First-principles data

According to mBEEF, MnGeTe3 in No. 148 has a total magnetic moment per atom of 0.80 μB per atom.